Calculated properties

KLi2LaCl6 (R3)
functional: r2SCAN+rVV10
field gradient Vzz (K): 1.47 ×10²¹ V/m²
field gradient's asymmetry (K): 0.00
quadrupole coupling size (K): 2.14 MHz
highest NQR line (K): 1.07 MHz
field gradient Vzz (La): 7.39 ×10²¹ V/m²
field gradient's asymmetry (La): 0.00

CsPrW₂O₈ (C2/c)
functional: HSE06 hybrid DFT
remark: 4f levels left out
computed least direct gap: 5.26 eV
computed band gap with spin-orbit coupling: 5.19 eV
computed least direct gap with spin-orbit coupling: 5.20 eV